Calculated properties

* SrCoGe [P4/nmm, no. 129]: r2SCAN+rVV10 ΔE$_f$ -0.36 eV per atom
* Hg$_2$AlPSe$_2$ [Imm2, no. 44]: hybrid DFT (HSE06) ΔE$_f$ -0.47 eV per atom
* NbTeSe [P3m1, no. 156]: r2SCAN+rVV10 ΔE$_f$ -0.73 eV per atom
* CuMo$_3$Te$_4$ [P$\bar{1}$, no. 2]: DFT (r2SCAN) ΔE$_f$ -0.21 eV per atom